When an isolated W adatom at the A step of stepped Cu(111) (square microfacet) is calculated with transition-state theory on r²SCAN+rVV10 (remark: this method missed its lab check on barriers; the adatom is metastable, as it's lower once it enters or rearranges the surface; the prefactor is assumed, and may be tenfold off; only a scale, as the barrier is under 3 kT), the rate per path of descending the step by exchange (25 °C) is 1.4e+11 s⁻¹, the rate per path of descending the step by exchange (100 °C) is 2.2e+11 s⁻¹, the rate per path of descending the step by exchange (250 °C) is 3.5e+11 s⁻¹ and the rate per path of descending the step by exchange (400 °C) is 4.6e+11 s⁻¹. When the gas-phase dissociative ionization e⁻ + Ge(Me-amd)2 → Ge(Me-amd)⁺ + Me-amd + 2 e⁻ (Me-amd: N,N'-dimethylacetamidinato) is calculated with PBE0-D3(BJ)//ωB97X-D3(BJ) (remark: not checked against measurements), the thermochemical threshold energy at 0 K is 8.68 eV. When the ligand transfer F* + HBr → Br* + HF, which hands Br to a top Al atom (originally bonded to 4 F and 2 O) on a-AlOF (surface area of 1.39 nm² per cell) is calculated with transition-state theory on HSE06-D3(BJ)//r²SCAN+rVV10 (remark: r2SCAN+rVV10 missed its lab check on barriers; a higher saddle may lie on the way; one site of one small amorphous model; the barrier may be largely the molecule's release from another site; the starting site has a lower form), the log10 of the rate of crossing the barrier in s⁻¹ (from the gas at 1 Torr, per free site, 150 °C) is -1.1, the log10 of the rate of crossing the barrier in s⁻¹ (from the gas at 1 Torr, per free site, 250 °C) is -0.5, the log10 of the rate of crossing the barrier in s⁻¹ (from the gas at 1 Torr, per free site, 350 °C) is -0.1, the log10 of the rate constant of crossing the barrier in s⁻¹ (from the adsorbed state, 150 °C) is 2.7, the log10 of the rate constant of crossing the barrier in s⁻¹ (from the adsorbed state, 250 °C) is 4.5 and the log10 of the rate constant of crossing the barrier in s⁻¹ (from the adsorbed state, 350 °C) is 5.7. We ran harmonic transition-state theory on rev-vdW-DF2 on the CCCHCCF2* → CCCHCCF* + F* step on the (101) face of Al/Cu-terminated θ-CuAl2 (remark: this method missed its lab check on barriers; the saddle has no imaginary mode on a rigid slab) and found that its log10 of the forward rate constant in s⁻¹ (200 °C) is 6.5, its log10 of the forward rate constant in s⁻¹ (300 °C) is 7.5, its log10 of the forward rate constant in s⁻¹ (400 °C) is 8.3 and its log10 of the backward rate constant in s⁻¹ (300 °C, per site at unit coverages) is -5.9. When AlN (P63mc) with B on 2.78% of the Al sites (1.3×10²¹ cm⁻³) (periodic array of neutral dopants, at the undoped r2SCAN lattice) is calculated with r²SCAN (remark: not checked against measurements), the mean linear lattice strain if the cell were freed is -0.432 %, the lattice strain along c if the cell were freed is -0.443 %, the lattice strain perpendicular to c if the cell were freed is -0.426 %, the linear lattice strain per dopant density is -3.23 Å³ and the calculated change in the band gap from the dopants' lattice strain alone is 0.118 eV. We ran HSE06 on an Al vacancy near the interface of pseudomorphic Al0.5Ga0.5N on GaN(0001) (4.1 Å into the Al0.5Ga0.5N from interface 1, the Ga face, (0001), of GaN against Al0.5Ga0.5N, at a site bonded to 4 N) (remark: one site in one model; a metastable level; the defect moves or rebonds away from this site; a broken-symmetry spin state; this method missed its lab check) and found that its transition level above valence band of GaN (+2/+1) is 0.79 eV, its transition level below conduction band of GaN (+2/+1) is 2.42 eV, its transition level above valence band of Al0.5Ga0.5N (+2/+1) is 1.06 eV and its transition level below conduction band of Al0.5Ga0.5N (+2/+1) is 3.09 eV. We ran harmonic transition-state theory on rev-vdW-DF2 on the decomposition of chemisorbed or physisorbed CH3C(O)CHCCH2 to surface-bound CH2CCHC(CH2)O and H on Al/Ru-terminated RuAl(110) (remark: this method missed its lab check on barriers) and found that its log10 of the forward rate constant in s⁻¹ (200 °C) is 8.1, its log10 of the forward rate constant in s⁻¹ (300 °C) is 8.8, its log10 of the forward rate constant in s⁻¹ (400 °C) is 9.4, its log10 of the backward rate constant in s⁻¹ (300 °C, per site at unit coverages) is 7.6 and its log10 of the reaction probability per collision from the gas (300 °C) is 0.0. When Sc-doped GaAs (F-43m, 6.25% of Ga sites substituted, 1.4×10²¹ cm⁻³) (non-SOC calculation, ordered array of neutral impurities, host at its undoped r2SCAN lattice constants) is calculated with LAK on r²SCAN geometries (remark: not checked against measurements), the energy of the conduction valley at L relative to the band edge (undoped host) is 0.276 eV and the change on doping in the energy of the conduction valley at L relative to the band edge is -0.089 eV.